Computed values

Ca2 O6 Sr1 Te1 (#14) | DFT-r2SCAN | mean Bader basin volume (Sr): 16.4 Å³ | mean Bader basin volume (Ca): 12.3 Å³ | mean Bader basin volume (Te): 8.5 Å³ | mean Bader basin volume (O): 14.9 Å³
Au1 In1 Mg2 Se4 (#121) | r2SCAN+rVV10 | mean Bader basin volume (Mg): 6.8 Å³ | mean Bader basin volume (Au): 28.1 Å³ | mean Bader basin volume (In): 20.8 Å³ | mean Bader basin volume (Se): 37.4 Å³
Fe2 Ga5 Ti4 (#10) | DFT-r2SCAN | mean Bader basin volume (Ti): 10.7 Å³ | mean Bader basin volume (Fe): 15.0 Å³ | mean Bader basin volume (Ga): 18.7 Å³
Be1 F12 Rb2 Zn3 (#166) | DFT-r2SCAN | mean Bader basin volume (Rb): 27.9 Å³ | mean Bader basin volume (Zn): 7.5 Å³ | mean Bader basin volume (Be): 1.4 Å³ | mean Bader basin volume (F): 13.8 Å³
N4 Y1 Zr4 (#87) | DFT-r2SCAN | mean Bader basin volume (Y): 15.2 Å³ | mean Bader basin volume (Zr): 14.5 Å³ | mean Bader basin volume (N): 13.2 Å³
Ag1 I8 Np2 (#12) | r2SCAN+rVV10 | mean Bader basin volume (Ag): 20.1 Å³ | mean Bader basin volume (Np): 22.6 Å³ | mean Bader basin volume (I): 43.0 Å³
BaSrZnS3 (Pnma) | r2SCAN+rVV10 | mean Bader basin volume (Ba): 26.3 Å³ | mean Bader basin volume (Sr): 18.6 Å³ | mean Bader basin volume (Zn): 13.0 Å³ | mean Bader basin volume (S): 30.3 Å³
Sc6 Zn5 (#71) | DFT-r2SCAN | mean Bader basin volume (Sc): 13.5 Å³ | mean Bader basin volume (Zn): 27.0 Å³